Cu1 Ge1 Mg1 (space group P4/nmm, #129) by r²SCAN => formation energy per atom -0.2 eV/atom
CaBe2Ge2-type SrPt$_2$As$_2$ by r2SCAN+rVV10 => magnetic moment 0.0 μ_B/atom
Br2 Ca1 H12 Sr6 (space group P-6, #174) by r²SCAN => average volume per atom 16 Å³ per atom
Cs2MgH4 (space group C2/m) by r2SCAN+rVV10 => incompressibility 13 GPa
Cs2 Se3 Th1 (space group Cmcm, #63) by r²SCAN => average volume per atom 44 Å³ per atom
Heusler ScCu$_2$Al by r²SCAN => average volume per atom 15 Å³ per atom
La1 Ni1 O3 (space group R-3c, #167) by r2SCAN+U => max. atomic moment 1.19 Bohr magnetons, volume magnetization μ$_{0M}$ 0.20 T, unsigned degree of spin polarisation at E$_F$ 100 %, energetic preference for ferromagnetism over the lowest-lying alternative ordering 36 meV per magnetic atom
Na1 Rh1 Te2 (space group R-3m, #166) by r2SCAN+rVV10 => average volume per atom 25 Å³ per atom